Calculated properties

HfMnPtRh [F-43m] / r2SCAN / ΔHf -0.85 eV/atom
ordered AgBr0.2I0.8 [I4/mmm], -1% biaxial strain in the (110) plane / DSH+SOC / calculated bandgap 2.26 eV
Ca2O3Sr [P-3m1] / LDA / volume 14.1 Å³ per atom
HfIr3 [Pm-3m] / HSEsol (remark: without LO-TO splitting) / highest-frequency Γ mode without LO–TO splitting 184 cm-1
Zr2Ti2Se3S5 [Cm] / HSE06+D3(BJ) (remark: doubtful: the cell and its end members may not have kept one structure) / enthalpy of mixing ΔH_mix from the P2/m end members ZrTiS4 and ZrTiSe4 9.055 meV/atom
Pb3S4Sn [C2/m], +0.75% biaxial strain in the (001) plane / r2SCAN / lattice constant a 14.02 Å / length of lattice vector b 4.229 Å / c 7.225 Å / calculated density 6.831 g/cc / mean nearest-neighbour (NN) spacing 2.946 Å / minimum first-shell distance around Pb 2.962 Å
Al2Mo5Rh [P-4m2] / r2SCAN / bulk resistivity at room temperature 39.5 μΩ·cm
HfPtNiZn [F-43m], +2% biaxial strain in the (111) plane / PBEsol / mean density of states in a window of roughly ±0.2 eV centred on EF 0.569 states/eV per atom / average Fermi velocity 5.078 10⁵ m/s / strain-induced change in total energy 9.853 meV/atom / ⟨σ∥⟩ (tension positive) 5.303 GPa
ordered Ta0.75Nb0.25W [Pmm2] / r2SCAN+rVV10 (remark: doubtful: it includes the strain energy of another functional's geometry) / ΔHf 0.08 eV/atom
Al2Mn3Ti6Tl [Cmmm] / PBEsol / ΔHf -0.29 eV/atom
mercury(II) molybdate (HgMoO4) [C2/c], +1.6% uniaxial strain along [100] / HSE06+BSE / binding energy Eb of the lowest-energy direct exciton 0.572 eV / index of refraction at 589 nm (excitons included) 2.412
AsAu3KNa2Sb [R3m] / PBEsol / polycrystalline transverse sound velocity 1.438 km s⁻¹ / Debye characteristic temperature from elastic data 164.4 K